First-principles data

We ran DFT (LDA) on L12 Pt3In (Pm-3m) and found that its density of states within about 0.4 eV of the Fermi level is 0.721 states/eV per atom.
We ran DFT (r2SCAN) on Ga2S2Te (I4_1md) and found that its volume is 26.0 Å³ per atom.
When Au4In3Sn3 (P3m1) is calculated with hybrid DFT (HSE06), the formation energy is -0.18 eV per atom.
We ran DFT-PBEsol on N on the Ge site (NGe) in GeSi11 (R3) (1 of 4 replaced) (remark: doubtful) and found that its net spin moment of the cell is 0.126 μB and its largest spin moment on one atom is 0.007 μB.
We ran DFT (LDA) on a (001)-oriented film of Pd2Al (about 15 Å thick, with platinum in place of the outermost palladium) and found that its theoretical band gap is 0.00 eV.
When Pb2CdSeTe2 (P3m1) is calculated with PET-MAD-S 1.6 (machine-learned potential), the shear modulus (Hill average) is 15.13 GPa, the Young's modulus (Hill average) is 40.47 GPa, the elastic constant C11 is 61.51 GPa, the elastic constant C12 is 36.49 GPa, the elastic constant C13 is 31.68 GPa and the elastic constant C33 is 53.52 GPa.
We ran r²SCAN+SOC on Si on the Ga site (SiGa) in Ba2Pt3Ga (Pmm2) (1 of 4 replaced) (remark: doubtful: it includes the strain energy of another functional's geometry) and found that its substitution energy is -0.28 eV.
When Au on the Ni site (AuNi) (site 1 of 2) in Zr2Ni2P3 (P-1) (1 of 8 replaced) is calculated with DFT (r2SCAN), the substitution energy is 1.85 eV.